With PBEsol, we obtain for the H adatom on the (100) surface of Cu (copper) [Fm-3m, #225] (unreconstructed, with the step along [011], on the vicinal (9 -1 1) surface with terraces 11.4 Å wide, one H per 7.6 Å of step, with H at the step, bonded to 1 Cu of the step's edge and 2 Cu of the step's foot) a vertical position with respect to the bulk-terminated step edge (positive upward) of -0.47 Å, a lateral offset from the unrelaxed step edge toward the lower terrace of 1.58 Å and a shortest H-Cu interatomic distance of 1.70 Å.

Calculations on the S adatom on the (111) surface of Pt (platinum) [Fm-3m, #225] (unreconstructed, with the A step (close-packed, with a square microfacet), on the vicinal (557) surface with terraces 13.6 Å wide, one S per 8.3 Å of step, with S at the step, bonded to 1 Pt of the step's edge) with PBEsol yield a vertical position with respect to the bulk-terminated step edge (positive upward) of 1.73 Å, a lateral offset from the unrelaxed step edge toward the lower terrace of 0.85 Å and a shortest S-Pt interatomic distance of 2.10 Å.

With PBEsol, we obtain for the Mo impurity on the (0001) surface of Ru (elemental ruthenium) [P6_3/mmc, #194] (unreconstructed, with the A step (close-packed, with a square microfacet), on the vicinal (01-19) surface with terraces 10.5 Å wide on average, between A and B steps in turn, one Mo per 8.1 Å of step, with Mo in place of a step-edge Ru atom) a vertical position with respect to the bulk-terminated step edge (positive upward) of -0.17 Å, a lateral offset from the unrelaxed step edge toward the lower terrace of 0.02 Å and a shortest Mo-Ru interatomic distance of 2.48 Å.